Compound, System, Method, Remark, d_min(C_ads-W_surf) [Å], d_min(O_ads-W_surf) [Å], Largest change in C-O bond length on adsorption [Å]
CO₂ on clean W(110), "coverage 0.88 per nm², intact", r2SCAN+rVV10, "at best metastable, as a reacted form is lower in r2SCAN+rVV10", 2.10, 2.10, 0.234